Simulation summary

rVV10 predicts that a 2D sheet of GeSb2Se2Te2 in Cm (1 layer) has a cleavage energy of 0.5 J/m2.